Crystal, Space group, System, Method, Remark, Result, experiment
Pd5GaSe, P4/mmm, -, "Meep, on r²SCAN", -, wire-grid ER (193 nm) 22.3 dB; transmittance of the wire-grid polarizer at 193 nm 27 %, -
In3TaO6, P312, element: O, "HSE06, with a core hole and no reference", -, "average O 1s binding energy (HSE06, core hole) 527.49 eV", -
Li4BaSe3, R-3m, -, r²SCAN+rVV10, -, shear modulus μ 26 GPa; Young modulus 62 GPa, -
Sc8C3P4, R-3m, -, r²SCAN, the magnetic order is undecided, largest atomic magnetic moment 0.04 μ_B; saturation magnetic polarisation J_s 0.05 T; magnitude of the spin polarisation P at the Fermi energy 3 %, -
GaGeSe, P63mc, (11-22) surface, r²SCAN+D4, -, surface energy γ 0.84 J/m^2, -
AcVO4, P21/c, temperature: 600, r²SCAN, -, "largest principal value of the r2SCAN BTE lattice thermal conductivity tensor at 600 K 1.67 W/(m K); direction-averaged phonon thermal conductivity of the isotopically pure crystal at 600 K from the Boltzmann transport equation with r2SCAN 1.45 W/(m K); four-phonon contribution to the total scattering rate of heat-carrying phonons at 600 K (BTE, r2SCAN) 14.0 %; phonon mean free path at 50% cumulative lattice thermal conductivity at 600 K (BTE, r2SCAN) 8.3 nm; a-axis lattice thermal conductivity at 600 K (r2SCAN, phonon BTE) 1.32 W/(m K); component of the lattice thermal conductivity tensor along b at 600 K (DFT-r2SCAN, BTE) 1.36 W/(m K)", -
BN, P63mc, -, DD-r²SCANH, -, computed band-gap energy 5.31 eV, "BN (hexagonal, P63/mmc): band gap 6.4 eV (approximate)"
Ag6Sn3Ge4Si3P12, R3, -, "Meep, on r²SCAN with the gap of HSE06", -, extinction ratio of the wire-grid polariser at a wavelength of 365 nm 66.0 dB; TM transmittance of the wire-grid polarizer at 365 nm 58 %, -
ScMnRh2, P4/mmm, -, r²SCAN, -, ΔE_f -0.75 eV/atom, -
Nb3TeIBr3Cl3, P3m1, -, r²SCAN+rVV10, -, shear modulus μ 14 GPa; Young modulus 36 GPa, -
MgAgBe4, F-43m, -, "a learned potential, on a structure that the potential relaxed and DFT didn't", -, "mean atomic volume of the structure optimised with a machine-learned potential and not with DFT 10.93 Å3/atom; E_f (MLIP energy and geometry, not DFT-relaxed) 0.033 eV/atom; MLIP energy above competing phases (MLIP-relaxed structure, no DFT relaxation) 100 meV per atom", -
Ga2Ge2S7, Cmc21, -, r²SCAN, -, shear modulus μ 20 GPa; Young modulus 49 GPa, -